Calculations on 1/6[11-2](111) slip in cubic AlP (aluminum monophosphide) in F-43m (glide-set slip next to an existing ISF, twinning path) with PBEsol on r2SCAN geometries (remark: not checked against measurements) yield a γ_usf above the defect-free crystal, relaxed only along the plane normal of 1429 mJ/m² and a generalized stacking fault energy (GSFE) at the end of the slip path, referenced to the perfect crystal, relaxed only normal to the fault plane of 6.6 mJ/m².
With LDA on r2SCAN geometries, we obtain for 1/2[1-11](110) slip in cubic FeAl (iron monoaluminide) in Pm-3m (remark: not checked against measurements) an unstable stacking energy, atoms relaxed only perpendicular to the fault plane of 897 mJ/m² and a generalized stacking fault energy (GSFE) at the end of the slip path, relaxed only normal to the fault plane of 292 mJ/m².